Calculated properties

* Br₂ClCsSn (space group P4/mmm): DFT (PBEsol) formation energy -1.4 eV/atom
* indium gallium telluride (InGaTe₂), two-dimensional (2D) nanosheet: rev-vdW-DF2 formation energy -0.2 eV/atom